Computed values

Compound; Space group; Method; Volume [Å³ per atom]
NbS₂; R3̄m; PBE+D3(BJ); 18.9